{"compound": "gas-phase dissociation PtMe3(OH)⁻ (in loosely held pieces) → PtMe2(OH)⁻ + CH3", "method": "ωB97M-V//ωB97X-D3(BJ)", "remark": "not checked against measurements", "dissociation energy at 0 K [eV]": 1.70}
{"compound": "a free-standing (001) film of 6 cation layers cut from monoclinic (P21/c) Hf0.5Zr0.5O2", "system": "Hf and Zr in alternate planes, with 4 H2O taken up on each face per 27 Å² cell", "method": "PBEsol on r²SCAN+rVV10 geometries", "remark": "not checked against measurements; some molecules are loosely bound and turn easily; sensitive to the arrangement of H", "magnitude of the difference between its faces' vacuum levels [eV]": 1.45}
{"compound": "rhombohedral YOF", "system": "Ru(Y) defect", "method": "DFT-r2SCAN", "distance from the Ru atom to its nearest neighbour, O (charge -3) [Å]": 2.08, "displacement of the Ru atom from the lattice site (charge -3) [Å]": 1.24}
{"compound": "clean Mo(110)", "system": "band of the in-plane vibration of H bonded to three Mo (the lower in wavenumber of 2 such; one mode per cell) at the reacting site before the step F* + H* → HF (earlier: HF dissociates at a bond to H), 1.1 nm² cell", "method": "r²SCAN+rVV10", "remark": "not checked against measurements", "infrared intensity (per cell, field normal to the surface) [km/mol]": 0.1}
{"compound": "β-Si3N4", "system": "As(N) defect, 6h N site, charge +2, As relaxed off the site, like an interstitial beside a vacancy, no free-carrier scattering, 1e20 defects/cm³, averaged over directions", "method": "r²SCAN + T-matrix and Boltzmann transport", "remark": "this method missed its lab check on dopants that give free carriers; the defect's scattering is probably a little low; this method makes the pure crystal's conductivity far too high", "lattice thermal conductivity at 200 K [W/(m K)]": 73.4, "lattice thermal conductivity at 400 K [W/(m K)]": 45.8, "lattice thermal conductivity at 600 K [W/(m K)]": 35.1}
{"compound": "reaction Rh(acac)(CO)2(g) + 1/2 [AlCl3]2(g) + 2 H2(g) → RhAl(s) + CH3CCC(CH3)O(g) + 2 CO(g) + 3 HCl(g) + H2O(g)", "system": "acac: acetylacetonate", "method": "rev-vdW-DF2", "remark": "this method missed its lab check, putting depositions too far uphill", "electronic reaction energy [eV]": 4.73, "reaction free energy with each gas at 1 bar (200 °C) [eV]": 1.88, "reaction free energy with each gas at 1 bar (300 °C) [eV]": 1.31, "reaction free energy with each gas at 1 bar (400 °C) [eV]": 0.75}
{"compound": "B2 CdLu", "system": "r2SCAN structure", "method": "r²SCAN + Boltzmann transport with a constant mean free path", "remark": "this method missed its lab check; the mean Hall coefficient's sign depends on the scattering that is assumed", "ordinary weak-field Hall coefficient at 295 K (negative if electron-like) [×10⁻¹⁰ m³/C]": 1.21}
{"compound": "amorphous Ta2O5 surface with an OH density of 4.7 nm⁻²", "system": "reaction Ru(tmm)(CO)3 → Ru(tmm)(CO)2* + CO (Ru(tmm)(CO)3 = tricarbonyl(trimethylenemethane)ruthenium) at a full inhibitor layer of bis(dimethylamino)dimethylsilane (bound by SiMe2(NMe2)2 + H* → SiC4H12N* + C2H7N; 3.1 per nm²), 1.27 nm² cell, gas at 10 Pa", "method": "transition-state theory on HSE06-D3(BJ)//r²SCAN+rVV10", "remark": "not checked against measurements; from a constrained structure, not a true saddle; one patch of a glass that a learned potential made; the slab has a lower form; with estimated vibrations", "log10 of the rate constant of the reaction from the adsorbed state in s⁻¹ (250 °C)": -30.7}